Simulation summary

Compound & Symmetry & Case & Method & Remark & In 3d binding energy shift with respect to the corresponding site in the pristine bulk [eV] & In 3d core-level shift with respect to the site-averaged pristine bulk value [eV] & In 3d BE shift due to initial-state effects, relative to the same lattice site in the pristine bulk [eV] & Final-state relaxation contribution to the In 3d BE shift from the perfect-lattice value at the same site [eV] \\
\hline
IGZO (InGaZnO$_4$) & P2/m, No. 10 & (Al$_{\mathrm{Ga}}$ + v$_{\mathrm{In}}$) complex, Ga and Zn ordered in rows, charge -3, on the In site with 6 O at 2.15 to 2.21 Å, atom: In with 6 O at 2.06 to 2.34 Å, 3.2 Å from the defect & r²SCAN ΔSCF & such values missed their lab check, which had only other elements & -1.22 & -1.24 & -1.24 & 0.02 \\